Calculated properties

Ru(0001) (clean surface), reaction HfCp(OMe)3 → Hf(C5H5)(OMe)2* + OMe* (HfCp(OMe)3 = (cyclopentadienyl)trimethoxohafnium) at a full inhibitor layer of acetic acid (bound by AcOH → C2H3O2* + ½ H2; 7.6 per nm²), cell footprint 1.57 nm², gas pressure set to 10 Pa by transition-state theory on rev-vdW-DF2//r2SCAN+rVV10 (remark: not checked against measurements; from a constrained structure, not a true saddle; the inhibitors move aside, over an unknown barrier; with estimated vibrations) => Arrhenius activation energy of the reaction from the adsorbed state (250 °C) 4.44 eV, log10 of the rate constant of the reaction from the adsorbed state in s⁻¹ (250 °C) -33.7, log10 of the reaction probability per collision (250 °C) -48.8
copper (Fm-3m), Cu vacancy at the unstable stacking fault for 1/2[1-10](110) slip by PBEsol on r2SCAN geometries (remark: not checked against measurements) => segregation energy (on the site nearest the fault plane, negative if bound) -0.984 eV
pair of neutral H and Cs atoms in vacuum, energies in the center-of-mass system, classical scattering by the repulsive branch of the lowest state identified by scalar-relativistic CCSD(T) (remark: not checked against measurements; less sure, as one determinant describes the pair poorly) => momentum-transfer cross section (at 1000 eV) 0.222 Å², momentum-transfer cross section (at 3000 eV) 0.0715 Å²
amorphous In-Zn oxide (In:Zn = 1:5), In atom (with a share of the trapped electrons; neighbours O at 2.19, 2.20, 2.23 and 2.28 Å; nearest metal Zn at 2.91 Å; 1.93 Å from the defect) at an O vacancy (charge 0; the missing O was bonded to 3 In; nearest metals In at 1.8 Å, In at 1.9 Å, In at 2.3 Å, Zn at 3.1 Å and Zn at 3.2 Å) by r2SCAN meta-GGA (remark: a learned potential made the glass) => gain of s electrons in the atom's sphere (relative to the same atom without the defect) 0.07